First-principles data

When NbB2 in R-3m is calculated with PBEsol+DMFT, the largest lasting magnetic moment of any d shell in the paramagnetic regime is 0.082 μ_B, the maximum equal-time d-shell moment is 1.678 μ_B and the quasiparticle mass enhancement is 1.065.
We ran PBEsol+DMFT on MoP2 in #36 and found that its largest lasting magnetic moment of any d shell in the paramagnetic regime is 0.069 μ_B, its maximum equal-time d-shell moment is 1.706 μ_B and its quasiparticle mass enhancement is 1.082.
When K2CuCoH6 in P-3m1 is calculated with PBEsol+DMFT, the largest lasting magnetic moment of any d shell in the paramagnetic regime is 0.042 μ_B and the maximum equal-time d-shell moment is 1.206 μ_B.
When antiperovskite Ti3AlN (uniaxially strained by +3.6% along [001]) is calculated with PBEsol+DMFT, the largest lasting magnetic moment of any d shell in the paramagnetic regime is 0.219 μ_B, the maximum equal-time d-shell moment is 1.620 μ_B and the quasiparticle mass enhancement is 1.265.